{"formula": "glassy InGaZnO4", "case": "O atom (of those within 4 Å) whose 1s level changes most at an O vacancy holding two H (charge 0)", "xc": "r2SCAN ΔSCF", "remark": "not checked against measurements; a learned potential made the glass; some sites aren't minima in HSE06; some sites include a lasting rearrangement of the glass", "average O 1s binding energy shift of 15 sites with respect to the O average in the defect-free film [eV]": -0.14, "ΔBE(O 1s) relative to the O mean in the defect-free film (min of 15 sites) [eV]": -0.77, "highest O 1s core-level shift among 15 sites, relative to the mean O 1s binding energy of the defect-free film [eV]": 1.21, "1σ spread of the O 1s core-level binding-energy shift over 15 sites [eV]": 0.56}
{"formula": "bare W(110) surface", "case": "O atom (in CO; bonded to C, and to 2 W of the surface) of the adsorbed product of the step Mo(CO)6 → Mo(CO)5* + CO*, coverage = 0.88/nm2", "xc": "RPBE ΔSCF on r2SCAN+rVV10 geometries", "remark": "not checked against measurements; the product may have lower forms", "shift in oxygen 1s binding energy, referred to the vacuum level by adding the adsorbate-free surface's work function, from that of oxygen bonded to carbon in molybdenum hexacarbonyl vapor [eV]": -3.05}